At the r2SCAN + T-matrix level, the Ge_Si defect in 4H-silicon carbide (4H polytype, hexagonal (h) Si site, neutral) (remark: not checked against measurements) shows a lowest resonance frequency in phonon scattering from the phase shifts, including broad resonances of 6.8 THz.